Simulation summary

gadolinium platinum silicide GdPt2Si2 (space group P4/nmm) by r²SCAN+rVV10 => formation energy -1.2 eV per atom
intermetallic Hf2NbMn3 (space group Amm2), spin polarisation off by r2SCAN => formation energy 0.1 eV per atom
scandium hafnium nitride Sc4HfN4 (space group R-3m) by r2SCAN => formation energy -1.9 eV per atom
tungsten iron silicide W2Fe3Si (space group P63/mmc) by r2SCAN => formation energy -0.2 eV per atom
perovskite HoScO3 by r²SCAN+rVV10 => formation energy -4.0 eV per atom
holmium magnesium germanide Ho2MgGe2 (space group P4/mbm) by r2SCAN => formation energy -0.9 eV per atom
MgAl2O4 (space group R3m) by r2SCAN => formation energy -3.2 eV per atom; vs experiment: MgAl2O4 (spinel, Fd-3m): formation enthalpy -549.5 kcal/mol (298.15 K, activity-corrected Al-Mg melt equilibrium)
intermetallic Y3In4 (space group R-3) by r2SCAN => formation energy -0.6 eV per atom
Sr6CaHf(BO3)6 (space group R-3) by r²SCANh => formation energy -3.2 eV per atom
Zn3In2F8 (space group C2/m) by r2SCAN => formation energy -2.3 eV per atom
tetradymite (Bi2Te2S) by r²SCAN+D4 => formation energy -0.3 eV per atom
CTGS (Ca3Ga3TaSi2O14) by r2SCAN => formation energy -2.9 eV per atom
tin vanadium oxide SnVO4 (space group Cmmm) by HSE06 => formation energy -2.1 eV per atom
sodium barium oxide Na2BaO2 (space group P-3m1) by r²SCAN+rVV10 => formation energy -2.0 eV per atom
magnesium scandium sulfide MgSc2S3 (space group Immm) by r2SCAN => formation energy -1.9 eV per atom
intermetallic Cs2PdAg2 (space group Immm) by r2SCAN => formation energy 0.0 eV per atom
scandium titanium oxide Sc2TiO5 (space group Amm2) by r2SCAN => formation energy -3.7 eV per atom
YTa2Ru3 (space group P-3m1) by r2SCAN => formation energy -0.4 eV per atom
Li5YS4 (space group P2/m) by r2SCAN => formation energy -1.7 eV per atom
LaMoO3 (space group Pnma) by r²SCAN+U+rVV10 => formation energy -3.0 eV per atom
scandium platinum silicide ScPtSi2 (space group Pnma) by r2SCAN => formation energy -0.9 eV per atom
Sr2P2Se6 (space group P21/c) by r²SCAN+rVV10 => formation energy -1.1 eV per atom
lithium samarium molybdenum oxide LiSmMo2O8 (space group I-4) by r2SCAN => formation energy -2.6 eV per atom
Pd2NbAl (space group Fm-3m) by r2SCAN => formation energy -0.5 eV per atom
Zr3SiO8 (space group P-43m) by r2SCAN => formation energy -3.5 eV per atom
PbPr3Te2 (space group Immm) by r²SCAN+rVV10 => formation energy -1.5 eV per atom
intermetallic La2PdGa3 (space group Fmmm) by r²SCAN+rVV10 => formation energy -0.8 eV per atom
calcium nickel oxide CaNi7O12 (space group Im-3) by r2SCAN => formation energy -1.3 eV per atom
ZnIn2TeS3 (space group P2/m) by r²SCAN+rVV10 => formation energy -0.7 eV per atom
intermetallic Mn3Ru (space group Cmcm) by r2SCAN => formation energy -0.1 eV per atom
thulium gallium oxide TmGaO3 (space group P63cm) by r2SCAN => formation energy -3.1 eV per atom
AuInS2 (space group I-42d) by r2SCAN => formation energy -0.4 eV per atom